Calculated properties

Within r2SCAN meta-GGA, Ni₂MnLu₂ in Immm is found to have an average DOS within approximately ±0.4 eV of the Fermi level of 0.703 states/eV per atom, a spin polarization around the Fermi energy of -17.14 % and a maximum site-projected spin moment of 3.815 Bohr magnetons.
Within r2SCAN meta-GGA, Pt₃RuZn in P2/m (m/n superlattice, m = 1, n = 1) is found to have an average DOS within approximately ±0.4 eV of the Fermi level of 0.988 states/eV per atom.